When Ni on the Si site at the (011) twin boundary in MnP-type NiSi (substitutional at Si, d = 0.9 Å from the GB plane, antisite coverage 1 per 0.66 nm²) is calculated with r²SCAN (remark: not checked against measurements), the bulk-to-segregation-site energy difference for the solute, substitutional in bulk NiSi as reference (negative = exothermic segregation) is 0.11 eV.